First-principles data

1. bimolecular gas-phase abstraction step GeH3 + SiF4 → GeH3F + SiF3: ωB97X-D3(BJ) ΔSr(T = 298 K, P = 1 bar) 21.5 J/(mol K), zero-point energy correction to the reaction enthalpy 3.1 kJ/mol
2. bimolecular gas-phase abstraction step NH2 + RuH2(PF3)4 → NH3 + RuH(PF3)4: ωB97X-D3(BJ) ΔSr(T = 298 K, P = 1 bar) 2.3 J/(mol K), zero-point energy correction to the reaction enthalpy 17.6 kJ/mol
3. the gas-phase protolysis Rh(hfac)(CO)2 + HCOOH → Rh(HCOO)(CO)2 + Hhfac, Hhfac: hexafluoroacetylacetone (enol), hfac: hexafluoroacetylacetonate: ωB97X-D3(BJ) ΔSr(T = 298 K, P = 1 bar) 16.8 J/(mol K), zero-point energy correction to the reaction enthalpy 0.9 kJ/mol
4. the gas-phase abstraction Cu(P(CH3)3)(acac) + NH2 → Cu(P(CH2)(CH3)2)(acac) + NH3, acac: acetylacetonate: ωB97X-D3(BJ) ΔSr(T = 298 K, P = 1 bar) -5.4 J/(mol K), zero-point energy correction to the reaction enthalpy 6.4 kJ/mol
5. the gas-phase ligand exchange MoHCl4 + BH3 → MoH2Cl3 + BH2Cl: ωB97X-D3(BJ) ΔSr(T = 298 K, P = 1 bar) 28.0 J/(mol K), zero-point energy correction to the reaction enthalpy -2.3 kJ/mol
6. gas-phase reaction Ta(CH3)3Cl2 + N2H4 → Ta(NH2NH)(CH3)2Cl2 + CH4: ωB97X-D3(BJ) ΔSr(T = 298 K, P = 1 bar) -35.6 J/(mol K), zero-point energy correction to the reaction enthalpy 3.5 kJ/mol
7. Rh(Me-amd)(CO)2 + OH → Rh(CH3NC(CH2)NCH3)(CO)2 + H2O in the gas phase, Me-amd: N,N'-dimethylacetamidinate: ωB97X-D3(BJ) ΔSr(T = 298 K, P = 1 bar) 3.2 J/(mol K)
8. gas-phase ligand exchange WH2Cp2 + SiH3N(CH3)2 → WH(N(CH3)2)Cp2 + SiH4: ωB97X-D3(BJ) ΔSr(T = 298 K, P = 1 bar) -31.7 J/(mol K), zero-point energy correction to the reaction enthalpy -5.2 kJ/mol
9. ligand redistribution Sc(C2H5)Cl2(g) + Zn(C2H5)2(g) → Sc(C2H5)2Cl(g) + Zn(C2H5)Cl(g): ωB97X-D3(BJ) ΔSr(T = 298 K, P = 1 bar) -5.9 J/(mol K), zero-point energy correction to the reaction enthalpy -3.4 kJ/mol
10. the gas-phase protolysis Pt(CH3)3Cp + HBr → Pt(CH3)2CpBr + CH4: ωB97X-D3(BJ) ΔSr(T = 298 K, P = 1 bar) -20.5 J/(mol K), zero-point energy correction to the reaction enthalpy 8.6 kJ/mol
11. gas-phase reaction MoOCl3 + N2H4 → MoO(NH2NH)Cl2 + HCl: ωB97X-D3(BJ) ΔSr(T = 298 K, P = 1 bar) -35.3 J/(mol K), zero-point energy correction to the reaction enthalpy -8.9 kJ/mol
12. gas-phase reaction RhH(PF3)4 + NH3 → Rh(NH2)(PF3)4 + H2: PBE0-D3(BJ) (remark: not checked against measurements; a species has a lower, rearranged form) reaction entropy change at 298 K, 1 bar 8 J/(mol K)